As substituting for Si (next to 1 Pd and 5 Pt) in Pt3PdGe2Si2 (Pm) (25% As) was studied in PBEsol, where its DOS near EF (about ±0.4 eV) equals 0.297 states/eV per atom.
Within r2SCAN+rVV10, intermetallic HfTi (C2/m) is found to have a DOS near EF (about ±0.4 eV) of 1.031 states/eV per atom.
Substitutional bismuth on the niobium site in 1T-NbSe2 (doped with 25% bismuth) was studied in GFN1-xTB (tight binding) (remark: doubtful: it relaxed to a cell whose proportions differ from the given one's by over 8%), where its DOS near EF (about ±0.4 eV) equals 1.191 states/eV per atom.
Si2CGe (R3m) was studied in AM05 (remark: doubtful), where its DOS near EF (about ±0.4 eV) equals 0.253 states/eV per atom.
Substitutional indium on the tin site in SnZrSe3Te (P3m1) (1-in-4 replacement) was studied in rev-vdW-DF2, where its DOS near EF (about ±0.4 eV) equals 0.280 states/eV per atom.
WVS2Te2 (P-6m2) was studied in LDA, where its DOS near EF (about ±0.4 eV) equals 0.502 states/eV per atom, its spin polarisation near the Fermi level equals -10.52 % and its maximum site-projected spin moment equals 0.421 μ_B.
Pb2GeSi3C3Sn3 (Cm) was studied in LDA (remark: doubtful), where its DOS near EF (about ±0.4 eV) equals 0.238 states/eV per atom.
TiNbGe4 (titanium niobium germanide) (F222) was studied in PBEsol, where its DOS near EF (about ±0.4 eV) equals 0.346 states/eV per atom.
Within vdW-DF, substitutional tantalum on the molybdenum site in Mo3CP2 (R32) (doped with 8.33% tantalum) is found to have a DOS near EF (about ±0.4 eV) of 0.409 states/eV per atom.
A neutral N vacancy in HfNbN2 (P3m1) (36-atom cell) was studied in LDA, where its DOS near EF (about ±0.4 eV) equals 0.375 states/eV per atom.
WNbSe2S2 (P3m1) was studied in PBE, where its DOS near EF (about ±0.4 eV) equals 0.382 states/eV per atom.
BaPd2CTe (Pmm2) was studied in PBEsol, where its DOS near EF (about ±0.4 eV) equals 0.435 states/eV per atom.
Within PBE, substitutional gold on the ruthenium site in intermetallic TaRuCoAl (P4mm) (1-in-8 replacement) is found to have a DOS near EF (about ±0.4 eV) of 0.658 states/eV per atom.
Substitutional arsenic on the tellurium site in B2CTe (R3m) (doped with 25% arsenic) was studied in rev-vdW-DF2, where its DOS near EF (about ±0.4 eV) equals 0.180 states/eV per atom.
Ba2NaOsO6 (Fm-3m) was studied in PBE (remark: doubtful), where its DOS near EF (about ±0.4 eV) equals 0.394 states/eV per atom and its spin polarisation near the Fermi level equals 33.25 %.
Within GFN1-xTB (tight binding), Ti2SSe3 (P3m1) (remark: doubtful: it relaxed to a cell whose proportions differ from the given one's by over 8%) is found to have a DOS near EF (about ±0.4 eV) of 0.962 states/eV per atom.
Au substituting for Hg in HgTl2C2 (P-3m1) (14.3% Au) was studied in rev-vdW-DF2, where its DOS near EF (about ±0.4 eV) equals 0.511 states/eV per atom.
Substitutional aluminum on the tin site (site 5 of 6) in Sn6Ge3Si5 (P1) (1-in-12 replacement) was studied in PBEsol (remark: doubtful), where its DOS near EF (about ±0.4 eV) equals 0.117 states/eV per atom.
Within PBEsol, substitutional aluminum on the silicon site in Ge2SiC (P3m1) (1-in-9 replacement) is found to have a DOS near EF (about ±0.4 eV) of 0.193 states/eV per atom.
Within LDA, PbGeSi6C6Sn2 (Pm) is found to have a DOS near EF (about ±0.4 eV) of 0.167 states/eV per atom.
A neutral Te vacancy (6-fold site) in a sheet of GeIn2Te4 (28-atom cell) was studied in LDA, where its DOS near EF (about ±0.4 eV) equals 0.268 states/eV per atom.
Within PBEsol, Sn substituting for Sb in InAlAsSb (P3m1) (1 in 9) is found to have a DOS near EF (about ±0.4 eV) of 0.116 states/eV per atom.
Substitutional platinum on the iridium site in A15 IrTi3 (Pm-3n) (1-in-8 replacement) was studied in optB88-vdW, where its DOS near EF (about ±0.4 eV) equals 1.267 states/eV per atom.
Within PBEsol, substitutional gallium on the germanium site (next to 2 Ge and 2 Si) in CGe4Si7 (Cm) (doped with 12.5% gallium) is found to have a DOS near EF (about ±0.4 eV) of 0.138 states/eV per atom.
NbWSi4 (niobium tungsten silicide) (Cmmm) was studied in r²SCAN, where its DOS near EF (about ±0.4 eV) equals 0.255 states/eV per atom.
Within rSCAN, a neutral Ni-on-Si antisite in NiSi2 (Fm-3m) (24-atom cell) is found to have a DOS near EF (about ±0.4 eV) of 0.272 states/eV per atom.
Within PBEsol, substitutional zirconium on the titanium site (next to 6 N) in Ti2CN (Pmmm) (doped with 8.33% zirconium) is found to have a DOS near EF (about ±0.4 eV) of 0.311 states/eV per atom.
Within SCAN, a lead substitutional in rhombohedral Sb (R-3m) (-1% equibiaxial strain parallel to (0001), Pb doping level 12.5%) is found to have a DOS near EF (about ±0.4 eV) of 0.335 states/eV per atom.
CrMnO4 (chromium manganese oxide) (Cmmm) was studied in r²SCAN, where its DOS near EF (about ±0.4 eV) equals 0.235 states/eV per atom, its spin polarisation near the Fermi level equals -93.05 % and its maximum site-projected spin moment equals 2.329 μ_B.
Within r2SCAN+rVV10, As substituting for S (site 1 of 4) in NbMoS4 (Cm) (1 in 24) is found to have a DOS near EF (about ±0.4 eV) of 0.455 states/eV per atom.
Within LDA, substitutional palladium on the silver site in intermetallic MgAg2Al (Fm-3m) (1-in-16 replacement) is found to have a DOS near EF (about ±0.4 eV) of 0.239 states/eV per atom.
Substitutional phosphorus on the sulfur site (site 3 of 4) in Ta3NbS8 (tantalum niobium sulfide) (C2/m) (doped with 12.5% phosphorus) was studied in PBE+SOC, where its DOS near EF (about ±0.4 eV) equals 0.437 states/eV per atom.